Within HSE06 on r2SCAN geometries, a Zn atom (bonded to 4 O; 3.87 Å from the defect) at an O vacancy (charge 0; the missing O was bonded to 1 Ga and 2 Zn; nearest metals Ga at 1.4 Å, Zn at 1.8 Å, Zn at 1.9 Å, Ga at 2.9 Å and Ga at 3.0 Å) in amorphous InGaZnO4 (cooled at 3 K/ps) (remark: such values missed their lab check; a learned potential made the glass) is found to have a nuclear quadrupole coupling constant C_Q of ⁶⁷Zn of 26.3 MHz.